HSE06 + one-dimensional multiphonon theory predicts that C on Si's site next to a vacancy of N in beta-Si3N4 [P63/m] (on the N site with 3 Si neighbours at a mean 1.73 Å, net spin 0 μB at charge +1 and 1 μB at charge 0) (remark: such values missed their lab check badly, and real capture can be far faster) has a hole capture cross-section σ$_p$ at 300 K via direct multiphonon emission, defect charge q = 0 before capture of 1.5e-20 cm², a hole capture cross-section σ$_p$ at 150 K via direct multiphonon emission, defect charge q = 0 before capture of 1.3e-20 cm², a hole capture cross-section σ$_p$ at 450 K via direct multiphonon emission, defect charge q = 0 before capture of 3e-20 cm², a nonradiative hole capture coefficient at 300 K, direct multiphonon emission, for a centre initially in charge state 0 of 1.8e-13 cm³/s and an apparent activation energy E$_σ$ for hole capture at charge 0, from the cross-section near 300 K of 0.03 eV.